First-principles data

[r²SCAN] triclinic Mg3HfBe2B26 in P-1, triclinic: atomic volume = 8 A^3/atom
[r2SCAN+U] KMo2(PO4)3 in Pbcn: atomic volume = 13 A^3/atom
[r2SCAN+rVV10] cubic VTc2Ge in Fm-3m, cubic: atomic volume = 14 A^3/atom
[r²SCAN] cubic Pt2In2O7 in Fd-3m, cubic: atomic volume = 11 A^3/atom
[r²SCAN] Ni2PdPt6 in P-31m: atomic volume = 14 A^3/atom
[r2SCAN+rVV10] triclinic MoAs23Te24Se24 in P1, triclinic: atomic volume = 29 A^3/atom
[r²SCAN] monoclinic RbTlCuNbOTe3 in P21/c, monoclinic: atomic volume = 33 A^3/atom
[r²SCAN] tetragonal Y2Ru3Si3 in P4/nmm, tetragonal: atomic volume = 17 A^3/atom